- the gas-phase reaction SiMe3(OMe) + NH3 → SiMe2(NH2)(OMe) + CH4: transition-state theory on ωB97M-V//PBE0-D3(BJ) (remark: not checked against measurements; the barrier from the reactants' complex may be much higher) log10 of the rate per molecule in s⁻¹ under 100 Pa of the co-reactant (200 °C) -19.8, log10 of the rate per molecule in s⁻¹ under 100 Pa of the co-reactant (300 °C) -15.9, log10 of the rate per molecule in s⁻¹ under 100 Pa of the co-reactant (400 °C) -13.2
- gas-phase reaction Ru(Me-amd)3 + H2O → Ru(OH)(Me-amd)2 + HMe-amd, Me-amd: N,N'-dimethylacetamidinato: transition-state theory on r2SCAN-D4//PBE0-D3(BJ) (remark: not checked against measurements; the saddle lies below the separated products; the barrier from the reactants' complex may be much higher) log10 of the rate per molecule in s⁻¹ under 100 Pa of the co-reactant (200 °C) -0.9, log10 of the rate per molecule in s⁻¹ under 100 Pa of the co-reactant (300 °C) 0.4, log10 of the rate per molecule in s⁻¹ under 100 Pa of the co-reactant (400 °C) 0.7
- gas-phase reaction AgCp + H2O → Ag(OH) + CpH: transition-state theory on ωB97M(2)//PBE0-D3(BJ) (remark: not checked against measurements; the saddle lies below the separated products; the barrier from the reactants' complex may be much higher) log10 of the rate per molecule in s⁻¹ under 100 Pa of the co-reactant (200 °C) 0.2, log10 of the rate per molecule in s⁻¹ under 100 Pa of the co-reactant (300 °C) 0.8, log10 of the rate per molecule in s⁻¹ under 100 Pa of the co-reactant (400 °C) 1.1
- gas-phase reaction MoCpEt(CO)3 + NH3 → MoEt(NH2)(CO)3 + CpH: transition-state theory on r2SCAN-D4//PBE0-D3(BJ) (remark: not checked against measurements; the saddle lies below the separated products; the barrier from the reactants' complex may be much higher) log10 of the rate per molecule in s⁻¹ under 100 Pa of the co-reactant (200 °C) -15.6, log10 of the rate per molecule in s⁻¹ under 100 Pa of the co-reactant (300 °C) -12.4, log10 of the rate per molecule in s⁻¹ under 100 Pa of the co-reactant (400 °C) -10.2
- gas-phase reaction SiH2Me2 + NH3 → SiHMe2(NH2) + H2: transition-state theory on ωB97M(2)//PBE0-D3(BJ) (remark: not checked against measurements; the barrier from the reactants' complex may be much higher) log10 of the rate per molecule in s⁻¹ under 100 Pa of the co-reactant (200 °C) -16.6, log10 of the rate per molecule in s⁻¹ under 100 Pa of the co-reactant (300 °C) -13.2, log10 of the rate per molecule in s⁻¹ under 100 Pa of the co-reactant (400 °C) -10.8
- gas-phase reaction GaMe2(OiPr) + HF → GaMeF(OiPr) + CH4: transition-state theory on PBE0-D3(BJ) (remark: not checked against measurements; the barrier from the reactants' complex may be much higher) log10 of the rate per molecule in s⁻¹ under 100 Pa of the co-reactant (200 °C) -0.6, log10 of the rate per molecule in s⁻¹ under 100 Pa of the co-reactant (300 °C) -0.1, log10 of the rate per molecule in s⁻¹ under 100 Pa of the co-reactant (400 °C) 0.3
- gas-phase reaction MoOBr3 + SiH4 → Mo(O)HBr2 + SiH3Br: transition-state theory on PBE0-D3(BJ) (remark: not checked against measurements) log10 of the rate per molecule in s⁻¹ under 100 Pa of the co-reactant (200 °C) -2.7, log10 of the rate per molecule in s⁻¹ under 100 Pa of the co-reactant (300 °C) -1.9, log10 of the rate per molecule in s⁻¹ under 100 Pa of the co-reactant (400 °C) -1.2
- gas-phase reaction WOBr4 + SiH4 → W(O)HBr3 + SiH3Br: transition-state theory on PBE0-D3(BJ) (remark: not checked against measurements) log10 of the rate per molecule in s⁻¹ under 100 Pa of the co-reactant (200 °C) -4.8, log10 of the rate per molecule in s⁻¹ under 100 Pa of the co-reactant (300 °C) -3.5, log10 of the rate per molecule in s⁻¹ under 100 Pa of the co-reactant (400 °C) -2.6
- gas-phase reaction Co(acac)2 + HF → CoF(acac) + Hacac, acac: acetylacetonato: transition-state theory on PBE0-D3(BJ) (remark: not checked against measurements; the saddle lies below the separated products; the barrier from the reactants' complex may be much higher) log10 of the rate per molecule in s⁻¹ under 100 Pa of the co-reactant (200 °C) 1.5, log10 of the rate per molecule in s⁻¹ under 100 Pa of the co-reactant (300 °C) 2.8, log10 of the rate per molecule in s⁻¹ under 100 Pa of the co-reactant (400 °C) 2.9
- gas-phase reaction SnMe4 + NH3 → SnMe3(NH2) + CH4: transition-state theory on PBE0-D3(BJ) (remark: not checked against measurements; the barrier from the reactants' complex may be much higher) log10 of the rate per molecule in s⁻¹ under 100 Pa of the co-reactant (200 °C) -14.7, log10 of the rate per molecule in s⁻¹ under 100 Pa of the co-reactant (300 °C) -11.5, log10 of the rate per molecule in s⁻¹ under 100 Pa of the co-reactant (400 °C) -9.2
- gas-phase reaction Sn(tBu)(NMe2)3 + H2O → Sn(NMe2)3(OH) + isobutane: transition-state theory on PBE0-D3(BJ) (remark: not checked against measurements; the barrier from the reactants' complex may be much higher) log10 of the rate per molecule in s⁻¹ under 100 Pa of the co-reactant (200 °C) -14.3, log10 of the rate per molecule in s⁻¹ under 100 Pa of the co-reactant (300 °C) -11.4, log10 of the rate per molecule in s⁻¹ under 100 Pa of the co-reactant (400 °C) -9.3
- gas-phase reaction SiH3(NiPr2) + NH3 → SiH2(NH2)(NiPr2) + H2: transition-state theory on ωB97M(2)//PBE0-D3(BJ) (remark: not checked against measurements; the barrier from the reactants' complex may be much higher) log10 of the rate per molecule in s⁻¹ under 100 Pa of the co-reactant (200 °C) -16.1, log10 of the rate per molecule in s⁻¹ under 100 Pa of the co-reactant (300 °C) -12.9, log10 of the rate per molecule in s⁻¹ under 100 Pa of the co-reactant (400 °C) -10.7
- gas-phase reaction WOBr4 + NH3 → WOBr3(NH2) + HBr: transition-state theory on PBE0-D3(BJ)//ωB97M-V (remark: not checked against measurements; the barrier from the reactants' complex may be much higher) log10 of the rate per molecule in s⁻¹ under 100 Pa of the co-reactant (200 °C) -3.6, log10 of the rate per molecule in s⁻¹ under 100 Pa of the co-reactant (300 °C) -2.6, log10 of the rate per molecule in s⁻¹ under 100 Pa of the co-reactant (400 °C) -1.8
- gas-phase reaction MoO2(Me-amd)2 + NH3 → MoO2(NH2)(Me-amd) + HMe-amd, Me-amd: N,N'-dimethylacetamidinato: transition-state theory on ωB97M-V//PBE0-D3(BJ) (remark: not checked against measurements; the saddle lies below the separated products; the barrier from the reactants' complex may be much higher) log10 of the rate per molecule in s⁻¹ under 100 Pa of the co-reactant (200 °C) -2.0, log10 of the rate per molecule in s⁻¹ under 100 Pa of the co-reactant (300 °C) -1.5, log10 of the rate per molecule in s⁻¹ under 100 Pa of the co-reactant (400 °C) -1.0
- gas-phase reaction HfCl4 + H2O → HfCl3(OH) + HCl: transition-state theory on CCSD(T)//PBE0-D3(BJ) (remark: not checked against measurements; the barrier from the reactants' complex may be much higher) log10 of the rate per molecule in s⁻¹ under 100 Pa of the co-reactant (200 °C) 1.5, log10 of the rate per molecule in s⁻¹ under 100 Pa of the co-reactant (300 °C) 1.9, log10 of the rate per molecule in s⁻¹ under 100 Pa of the co-reactant (400 °C) 2.1
- gas-phase reaction Zn(OiPr)2 + NH3 → Zn(NH2)(OiPr) + iPrOH: transition-state theory on CCSD(T)//PBE0-D3(BJ) (remark: not checked against measurements; the saddle lies below the separated products; the reactants first form a complex; the barrier from the reactants' complex may be much higher) log10 of the rate per molecule in s⁻¹ under 100 Pa of the co-reactant (200 °C) 2.6, log10 of the rate per molecule in s⁻¹ under 100 Pa of the co-reactant (300 °C) 2.5, log10 of the rate per molecule in s⁻¹ under 100 Pa of the co-reactant (400 °C) 2.5
- the gas-phase reaction GaI3 + H2S → GaI2(SH) + HI: transition-state theory on PBE0-D3(BJ) (remark: not checked against measurements; the saddle lies below the separated products; the barrier from the reactants' complex may be much higher) log10 of the rate per molecule in s⁻¹ under 100 Pa of the co-reactant (200 °C) 0.2, log10 of the rate per molecule in s⁻¹ under 100 Pa of the co-reactant (300 °C) 0.6, log10 of the rate per molecule in s⁻¹ under 100 Pa of the co-reactant (400 °C) 1.0
- gas-phase reaction SbBr3 + NH3 → SbBr2(NH2) + HBr: transition-state theory on r2SCAN-D4//ωB97M-V (remark: not checked against measurements; the saddle lies below the separated products; the barrier from the reactants' complex may be much higher) log10 of the rate per molecule in s⁻¹ under 100 Pa of the co-reactant (200 °C) -2.3, log10 of the rate per molecule in s⁻¹ under 100 Pa of the co-reactant (300 °C) -1.4, log10 of the rate per molecule in s⁻¹ under 100 Pa of the co-reactant (400 °C) -0.7
- the gas-phase reaction Ir(EtCp)(CO)2 + NH3 → Ir(NH2)(CO)2 + EtCpH: transition-state theory on CCSD(T)//PBE0-D3(BJ) (remark: not checked against measurements; the saddle lies below the separated products; the barrier from the reactants' complex may be much higher) log10 of the rate per molecule in s⁻¹ under 100 Pa of the co-reactant (200 °C) -11.4, log10 of the rate per molecule in s⁻¹ under 100 Pa of the co-reactant (300 °C) -9.1, log10 of the rate per molecule in s⁻¹ under 100 Pa of the co-reactant (400 °C) -7.5
- the gas-phase reaction Sn(OtBu)4 + H2S → Sn(OtBu)3(SH) + tBuOH: transition-state theory on PBE0-D3(BJ) (remark: not checked against measurements; the barrier from the reactants' complex may be much higher) log10 of the rate per molecule in s⁻¹ under 100 Pa of the co-reactant (200 °C) 0.0, log10 of the rate per molecule in s⁻¹ under 100 Pa of the co-reactant (300 °C) 0.4, log10 of the rate per molecule in s⁻¹ under 100 Pa of the co-reactant (400 °C) 0.7
- gas-phase reaction InCl3 + H2S → InCl2(SH) + HCl: transition-state theory on ωB97M-V//PBE0-D3(BJ) (remark: not checked against measurements; the saddle lies below the separated products; the barrier from the reactants' complex may be much higher) log10 of the rate per molecule in s⁻¹ under 100 Pa of the co-reactant (200 °C) 2.2, log10 of the rate per molecule in s⁻¹ under 100 Pa of the co-reactant (300 °C) 2.3, log10 of the rate per molecule in s⁻¹ under 100 Pa of the co-reactant (400 °C) 2.4
- gas-phase reaction GeF4 + H2S → GeF3(SH) + HF: transition-state theory on PBE0-D3(BJ) (remark: not checked against measurements; the barrier from the reactants' complex may be much higher) log10 of the rate per molecule in s⁻¹ under 100 Pa of the co-reactant (200 °C) -4.9, log10 of the rate per molecule in s⁻¹ under 100 Pa of the co-reactant (300 °C) -3.5, log10 of the rate per molecule in s⁻¹ under 100 Pa of the co-reactant (400 °C) -2.5
- gas-phase reaction Te(NEtMe)2 + NH3 → Te(NH2)(NEtMe) + HNEtMe: transition-state theory on CCSD(T)//PBE0-D3(BJ) (remark: not checked against measurements; the barrier from the reactants' complex may be much higher) log10 of the rate per molecule in s⁻¹ under 100 Pa of the co-reactant (200 °C) -6.3, log10 of the rate per molecule in s⁻¹ under 100 Pa of the co-reactant (300 °C) -4.8, log10 of the rate per molecule in s⁻¹ under 100 Pa of the co-reactant (400 °C) -3.7
- gas-phase reaction In(NMe2)3 + H2S → In(NMe2)2(SH) + HNMe2: transition-state theory on PBE0-D3(BJ)//ωB97M-V (remark: not checked against measurements; the reactants first form a complex; the barrier from the reactants' complex may be much higher) log10 of the rate per molecule in s⁻¹ under 100 Pa of the co-reactant (200 °C) 6.2, log10 of the rate per molecule in s⁻¹ under 100 Pa of the co-reactant (300 °C) 5.5, log10 of the rate per molecule in s⁻¹ under 100 Pa of the co-reactant (400 °C) 5.0